Calculated properties

## orthorhombic Hf0.5Zr0.5O2 sandwiched between W(001) electrodes with 6.0 additional O atoms/nm², interstitial H (0.9 Å outside the electrode's outer plane that the polarization points away from; nearest its centre are H at 0.0 Å, W at 1.9 Å and W at 1.9 Å) in a stack
PBEsol on r2SCAN geometries results
remark: atoms' shifts narrowly missed their lab check; one small model of the interface; the stack has a lower, rebuilt form
initial-state W 4f binding-energy shift caused by the defect (mean over 2 atoms 1.9 Å from the defect's centre): 0.12 eV
initial-state Hf 4f binding-energy shift caused by the defect (one atom 2.3 Å from the defect's centre): 0.03 eV
initial-state O 1s binding-energy shift caused by the defect (mean over 2 atoms 2.4 Å from the defect's centre, the lower in value of 2 sorts there): -0.10 eV
initial-state O 1s binding-energy shift caused by the defect (mean over 2 atoms 2.4 Å from the defect's centre, the higher in value of 2 sorts there): 0.01 eV
initial-state W 4f binding-energy shift caused by the defect (mean over 2 atoms 2.9 Å from the defect's centre): 0.07 eV
initial-state O 1s binding-energy shift caused by the defect (one atom 3.1 Å from the defect's centre): -0.03 eV